First-principles data

Q: What does r2SCAN + T-matrix and Boltzmann transport give for Al at an interstitial site in AsIn (charge +3, no free-carrier scattering, 1e20 defects/cm³) (remark: this method missed its lab check on dopants that give free carriers; the defect's scattering is probably a little low; the host's gap nearly or wholly closes in this functional)?
A: The κ_lat at 300 K with boundary scattering (L = 20 nm) is 2.30 W m-1 K-1, the κ_lat at 300 K with boundary scattering (L = 100 nm) is 4.27 W m-1 K-1 and the κ_lat at 300 K with boundary scattering (L = 1000 nm) is 8.34 W m-1 K-1.